DFT results

* underdense amorphous InGaZnO₄ of density 5.53 g/cm³, Zn atom (neighbours O at 1.94, 1.94 and 2.09 Å; H at 1.62 Å; nearest metal Zn at 2.85 Å; 1.62 Å from the defect) at interstitial H (charge -1; as H on metal; nearest metals Zn at 1.6 Å, Zn at 1.7 Å, In at 3.2 Å, In at 3.4 Å and Zn at 3.4 Å): LAK on r2SCAN geometries (remark: such values missed their lab check; a learned potential made the glass; usually not the lowest form at this charge) quadrupole coupling C_Q of ⁶⁷Zn 38.6 MHz, field-gradient asymmetry η 0.30
* Si at the Cu(111)/TaN(0001) coincidence interface with Ta-terminated WC-type TaN, solute on an Cu site 1.1 Å from the interface, one per 0.66 nm², 4:3 cell match, 30° rotation, TaN strain -0.6% and -0.6%: r²SCAN (remark: not checked against measurements; an idealized interface, with no sites tried inside the TaN) segregation energy from a substitutional site in bulk Cu (negative if bound) -0.58 eV
* aqueous reaction in which ethaneperoxoic acid oxidizes Si(OH)₃-H at its Si–H bond, stepwise oxidation mechanism, 3 additional explicit waters, etchant concentration 1 mol/L: LC-ωPBE-D3(BJ)/SMD//B3LYP-D4 (remark: this method missed its lab check) Gibbs energy barrier at 25 °C (largest rise from the reactants or any minimum reached first) 121.2 kJ/mol, log10 of the Eyring rate per bond in s⁻¹ (25 °C, 1 mol/L of etchant) -8.4
* Ga(iPr)3 adsorbed on α-cristobalite SiO2(101) with 4.9 single silanols per nm², molecularly adsorbed at 0.61 per nm²: r2SCAN+rVV10 shortest bond from adsorbate Ga to surface O 2.19 Å, largest change in Ga-C bond length on adsorption 0.024 Å
* alpha-Al2O3 (space group R-3c), interstitial O next to interstitial O, charge +1, spin 1/2, about C1 symmetry, nucleus: Al with 6 O at 1.77 to 2.16 Å, 2.85 Å from the atom with the most spin: HSE06 (remark: the isotropic part lacks core polarization) isotropic ²⁷Al hyperfine coupling a -5.73 MHz, axial ²⁷Al hyperfine coupling b (A∥ = a + 2b) 0.96 MHz
* bare Ir(111), ordered monolayer of the phosphonic acid C12H27O3P (R-PO(OH)2 → RPO3H* + ½ H2, R = dodecyl): BEEF-vdW on rev-vdW-DF2 geometries (remark: not checked against measurements; a thicker slab probably binds a little more strongly; a small difference, which magnifies errors) reaction energy per added molecule (on going from 3.93 to 4.49 per nm², negative if favourable) -0.1 eV, reaction energy per added molecule (on going from 4.49 to 5.24 per nm², negative if favourable) -2.4 eV
* interstitially incorporated O₂ molecule in amorphous indium-zinc oxide (In:Zn molar ratio of 1:1), at a site beside a void where it rests at charge 0 as a triplet O2 molecule, with O bonded to Zn at 2.39 Å, and O bonded to Zn at 2.46 Å: r²SCAN (remark: a learned potential made the glass; not checked against measurements, and a related check on crystals missed; one site in one model; includes a lasting rearrangement of the glass) transition level below conduction band (0/-2) 0.25 eV, transition level below conduction band (-1/-2) 0.20 eV
* gaseous LuOCl, name: chlorooxolutetium: binary-encounter-Bethe (BEB) theory on Hartree-Fock orbitals with an ωB97M-V threshold (remark: not checked against measurements; Hartree-Fock's electronic state may differ from DFT's) electron-impact ionization rate coefficient (Maxwellian electrons, kT = 2 eV) 3.3e-16 m³/s, electron-impact ionization rate coefficient (Maxwellian electrons, kT = 3 eV) 2.5e-15 m³/s, electron-impact ionization rate coefficient (Maxwellian electrons, kT = 5 eV) 1.5e-14 m³/s, electron-impact ionization rate coefficient (Maxwellian electrons, kT = 10 eV) 7.1e-14 m³/s
* gas-phase reaction Ti(OMe)3(OEt) → Ti(OH)(OMe)3 + C2H4: ωB97M-V//PBE0-D3(BJ) (remark: not checked against measurements) reaction enthalpy at 298 K 63.1 kJ/mol, Gibbs energy of reaction at 298 K and 1 bar 14 kJ/mol, Gibbs energy of reaction at 500 K and 1 bar -22 kJ/mol, Gibbs energy of reaction at 700 K and 1 bar -59 kJ/mol
* clean Cu(111), reaction Et2S2 → C2H5S* + C2H5S* (Et2S2 = diethyl disulfide), slab cell with a surface area of 0.88 nm²: r2SCAN+rVV10 (remark: this method missed its lab check on barriers; crowded by its periodic images) activation barrier (from the adsorbed state) 0.13 eV, transition-state energy (relative to the separated reactants) -1.31 eV
* pseudomorphic Ti on Au(111): RPBE (remark: the same calculation in r2SCAN+rVV10 missed its lab check on wetting) energy per atom to add monolayer 1 from the unstrained bulk metal (negative if it wets) 0.39 eV, energy per atom to add monolayer 2 from the unstrained bulk metal -0.26 eV, energy per atom to add monolayer 3 from the unstrained bulk metal 0.11 eV, change in surface energy from the first monolayer, against the bulk metal 0.81 J/m², binding energy per atom of the first monolayer against free atoms (positive if bound) 4.42 eV, energy per atom to bury the first monolayer under the substrate's top layer -1.03 eV
* O-precovered Ru(0001) (0.25 ML, hcp sites, 2×2), I atom (bonded to Ti, and to 3 Ru of the surface; one of 2 alike) of intact adsorbed TiI4, areal coverage of 0.99 per square nanometer: RPBE ΔSCF on r2SCAN+rVV10 geometries (remark: not checked against measurements; partly dissociated, with a bond stretched by over 18%; at best metastable, as a reacted form is lower; a bond of the surface opens) core-level I 3d5/2 binding-energy shift (relative to I bonded to Ti in gaseous titanium tetraiodide, after adding the adsorbate-free surface's work function) -1.06 eV